Computed values

At the MACE-MPA-0 (machine-learned potential) level, CaPd2Ge2 in I4/mmm shows a cell volume per atom of 19.2 Å³ per atom.

According to DFT (LDA), Al3Mn2V in P4/mmm has a density of states within about 0.2 eV of the Fermi energy of 0.693 states/eV per atom, a spin polarization near the Fermi level of -10.73 % and a largest atomic spin magnetic moment of 2.226 μ_B.

According to DFT-r2SCAN, ordered CdS0.2Se0.8 in R3m has a cell volume per atom of 28.1 Å³ per atom.

At the MS1 level, NbPd4 in I4/m shows a cell volume per atom of 15.0 Å³ per atom.

At the rSCAN level, H2K2SSe in Pm (remark: doubtful: it includes the strain energy of another functional's geometry) shows a formation energy from the elements of -0.86 eV/atom.

According to DFT-PBEsol, Au2K6S3Se in R3 has an electron band mass of 0.49 m_e.

According to DFT-r2SCAN, In4Ga2P3As3 in Pmm2 (remark: without LO-TO splitting) has a highest Γ-point phonon frequency of 340 cm^-1.

At the PET-OMat-S (machine-learned potential) level, AlCdPSe in R3m (remark: without LO-TO splitting) shows a highest Γ-point phonon frequency of 388 cm^-1.

According to DFT (LDA), Pd4Pt4Zr in Cm (remark: doubtful: it includes the strain energy of another functional's geometry) has a formation energy from the elements of -0.49 eV/atom.

At the HSE12s level, SbYZr in I4/mmm shows a density of states within about 0.4 eV of the Fermi energy of 0.825 states/eV per atom.

According to DFT-HSE06, CuO4Sn3 in Amm2 has a density of states within about 0.2 eV of the Fermi energy of 0.172 states/eV per atom.

At the LAK level, AgCu4Rh in F-43m shows a formation energy from the elements of 0.08 eV/atom.

At the DFT-PBEsol level, LiLuSTe in P3m1 shows a compression modulus of 43 GPa.

At the LDA (VWN) level, eta-AuSn4 in Ccce (under uniaxial strain of +1.6% in the [001] direction) shows a density of states within about 0.2 eV of the Fermi energy of 0.456 states/eV per atom.

At the DFT-r2SCAN level, BiCoSe in Pmn2_1 shows a cell volume per atom of 19.8 Å³ per atom.

According to PBEsol+DMFT, HO2PbV in P4/mmm (remark: not the ground state) has a maximum long-time d-shell magnetic moment in the paramagnetic phase of 1.757 μ_B, a largest instantaneous d-shell moment m_inst of 2.174 μ_B and a quasiparticle mass enhancement of 5.103.

According to r2SCAN+D3(BJ), zinc-blende GaN in F-43m has a calculated E_g of 2.30 eV. When it is measured, the band gap is 3.23 eV (β, 300 K, direct).

According to DFT-r2SCAN, Al3NiW2 in R-3m (under uniaxial strain of -3% in the [0001] direction) has a lattice parameter along the a axis of 5.026 Å, a c lattice constant of 11.01 Å, a density of 10.49 g/cm^3, a nearest-neighbor distance averaged over all atoms of 2.451 Å, a shortest Ni–neighbor distance in the first coordination shell of 2.340 Å and a d_max from Ni to its first coordination shell of 2.340 Å.

According to DFT-r2SCAN, MoO2V in R-3m has a cell volume per atom of 10.6 Å³ per atom.

At the DFT-PBEsol level, FrKCl2 in R-3m shows an orientationally averaged electronic relative permittivity ε_r,∞ of 2.553, a mean long-wavelength refractive index of 1.598 and a Δn (n_e − n_o) of 0.006.

At the DFT-r2SCAN level, NbO6Pb2Y in C2/m shows a hole conductivity effective mass (directional harmonic mean) of 0.803 m_e.

According to DFT-PBEsol, AgGa3Sc2 in Pmm2 (at p = 12 GPa) (remark: without LO-TO splitting) has a highest Γ-point phonon frequency of 294 cm^-1.

At the PET-OMat-S (machine-learned potential) level, AlCaNi4 in F-43m shows an arithmetic mean of the Voigt and Reuss shear moduli of 42.81 GPa, a VRH Young's modulus of 115.0 GPa, a c11 of 168.7 GPa, a c12 of 99.14 GPa, a c44 of 49.19 GPa and an isotropic Poisson ratio (VRH) of 0.343.

At the DFT (LDA) level, Ca3Se2Te in P-3m1 shows an elastic-constant Debye temperature T_D of 311.8 K.

At the MS2 level, InGa2Al3Se3S3 in P31m (remark: doubtful: it includes the strain energy of another functional's geometry) shows a mixing energy relative to GaAlSeS and InAlSeS in the P3m1 structure of 1.534 meV/atom.

According to r2SCAN+SOC, SrAu2Al in R-3m (on the lattice of SrPt2Al) has a density of states within about 0.2 eV of the Fermi energy of 0.409 states/eV per atom and a mean Fermi velocity ⟨v_F⟩ of 7.206 10⁵ m/s.

At the DFT-PBEsol level, C2Ta2VW in Pm shows a speed of sound (longitudinal, polycrystalline) of 5.889 km s⁻¹, a shear sound speed (polycrystalline) of 3.316 km s⁻¹ and an elastic-constant Debye temperature T_D of 472.6 K.

According to DFT-HSE06, Ca2OPo in P4/nmm has a cell volume per atom of 23.9 Å³ per atom.

At the SCAN level, Ca2MoO5 in C2 (remark: doubtful) shows a hole conductivity effective mass (directional harmonic mean) of 2.394 m_e.

According to optB88-vdW, Br2ClK3 in P-3m1 (at p = 0.5 GPa) has a cell volume per atom of 33.1 Å³ per atom.

At the LAK level, MgTiRhIn in F-43m shows a calculated E_g^dir of 1.286 eV.

At the DFT-PBEsol level, C3SiTi4 in Pmm2 shows a wavenumber of the lowest-lying optical phonon at the Brillouin zone centre (negative if imaginary) of 117.6 cm^-1.